First-principles data

With r2SCAN+rVV10, we obtain for La3AlC3 (space group Pmma) a calculated band-gap energy of 0.00 eV.